Q: What does PET-OMat-S (machine-learned potential) give for ScNiCoIn (F-43m)?
A: The ΔEf is -0.33 eV per atom.

Q: What does HSE06 give for N6PSbZn4 (No. 8)?
A: The calculated bandgap is 2.64 eV.

Task: estimate the HSE06 result for Al3Co2Ru (No. 123).
Answer: density of electronic states g(E) within roughly 0.2 eV on either side of the Fermi level 0.232 states/eV per atom

Q: What does rev-vdW-DF2 give for Nb4W (I4/m) (+1.5% biaxial strain in the (001) plane)?
A: The calculated bandgap is 0.00 eV.

Q: What does r²SCAN give for Be3CdSe2Te2 (No. 5)?
A: The mean atomic volume is 22.4 A^3/atom.

Q: What does HSE06 give for Ga2InN6Sc2Y (No. 8) (on the lattice of YInSc2Al2N6)?
A: The calculated direct band gap is 2.573 eV.

Task: estimate the HSE06 result for Al4As4InN (No. 44).
Answer: ΔEf -0.55 eV per atom

Task: estimate the r²SCAN result for SrCaO4 (C2) (+3% biaxial strain in the (001) plane).
Answer: calculated bandgap 3.52 eV

Task: estimate the PET-MAD-S 1.6 (machine-learned potential) result for In2GaAsSb2 (P-4m2) (at 6 GPa).
Answer: mean atomic volume 27.8 A^3/atom

Task: estimate the LDA result for ordered InSe0.5S0.5 (No. 156).
Answer: calculated direct band gap 0.379 eV

Q: What does PET-OMAD-S (machine-learned potential) give for ordered PbS0.4Se0.6 (No. 166)?
A: The ΔEf is -0.54 eV per atom.

Task: estimate the r²SCAN result for AlGaIn4N6 (No. 156).
Answer: unit-cell parameter a 3.406 angstrom, c-axis length 16.72 angstrom, theoretical density 6.327 g/cm3 and avg. NN distance rNN 2.032 angstrom

Task: estimate the HISS result for ordered Hf0.5Zr2.5Rh2Cu (No. 107).
Answer: mean atomic volume 17.4 A^3/atom

Task: estimate the LDA result for C54 titanium digermanide (No. 70) (-1% biaxial strain in the (001) plane).
Answer: density of electronic states g(E) within roughly 0.2 eV on either side of the Fermi level 0.351 states/eV per atom, energy relative to the unstrained structure 2.591 meV atom⁻¹ and mean in-plane stress σ∥ (positive = tensile) -2.661 GPa

Task: estimate the SOGGA result for Ag3Cu (No. 194).
Answer: density of electronic states g(E) within roughly 0.2 eV on either side of the Fermi level 0.316 states/eV per atom

Q: What does SevenNet-0 (machine-learned potential) give for AsNbP (No. 12) (remark: without LO-TO splitting)?
A: The highest-frequency Γ mode without LO–TO splitting is 286 1/cm.

Q: What does PET-MAD-S 1.6 (machine-learned potential) give for Ba2Cl5 (No. 72)?
A: The lowest zone-center optical phonon frequency (negative if imaginary) is 59.71 1/cm.

Q: What does HSE06 give for NiYZn4 (No. 160) (on the lattice of YPdZn4)?
A: The lowest zone-center optical phonon frequency (negative if imaginary) is 59.49 1/cm.

Task: estimate the r2SCAN+rVV10 result for GeNiRu (No. 129).
Answer: magnetization M 0.55 Bohr magnetons per atom

Task: estimate the PBEsol result for CdO6SiY2 (No. 148).
Answer: ΔEf -2.82 eV per atom

Q: What does r²SCAN give for caesium calcium chloride (CsCaCl3) (No. 127)?
A: The linear birefringence (e-ray index minus o-ray index) is 0.000.

Task: estimate the LDA result for ordered NiSn1.25Ge0.75 (No. 215) (+2.4% uniaxial strain along [001], other dimensions held).
Answer: density of electronic states g(E) within roughly 0.4 eV on either side of the Fermi level 0.373 states/eV per atom, energy relative to the unstrained structure 5.126 meV atom⁻¹ and applied uniaxial stress (σ > 0 for tension) 3.914 GPa

Q: What does r²SCAN give for IrMgZn (No. 74)?
A: The calculated bandgap is 0.00 eV.

Task: estimate the LDA result for FeGeK2Te4 (No. 121).
Answer: ΔEf -0.39 eV per atom

Task: estimate the r2SCAN+rVV10 result for Ca3GeO5 (No. 215).
Answer: mean atomic volume 14.3 A^3/atom

Q: What does LDA give for Ba2CuP2Zn (No. 187)?
A: The magnetization M is 0.00 Bohr magnetons per atom.

Q: What does r²SCAN give for ordered AgAl0.5Ga0.5S1.5Te0.5 (No. 1)?
A: The direction-averaged optical dielectric constant is 6.455 and the long-wavelength refractive index n∞ averaged over polarisation directions is 2.541.

Q: What does r2SCAN+SOC give for ordered BeZnS1.75Se0.25 (No. 156)?
A: The average electron effective mass is 0.41 m₀.

Q: What does MACE-MPA-0 (machine-learned potential) give for In2N4ScY (No. 166) (+1.6% uniaxial strain along [0001])?
A: The mean atomic volume is 13.2 A^3/atom.

Task: estimate the r²SCAN result for A15 IrV3 (+1.5% shear strain between [001] and [110]).
Answer: lowest zone-center optical phonon frequency (negative if imaginary) 137.6 1/cm

Q: What does MS1 give for B2V3 (No. 127)?
A: The ΔEf is -0.73 eV per atom.
In experiments on it, the formation enthalpy is -72.6 kcal/mol (298 K).

Q: What does PET-OMAD-S (machine-learned potential) give for InAu2Sb (P1)?
A: The mean atomic volume is 21.3 A^3/atom.